Computed values

Y$_2$Pt$_5$Bi (P-3m1) by DFT (r2SCAN) → density 13.88 g/cm3, energy above the convex hull of competing phases 179 meV atom⁻¹, cohesive energy E$_c$ 5.71 eV/atom, electronic DOS g(E$_F$) 0.64 per eV per atom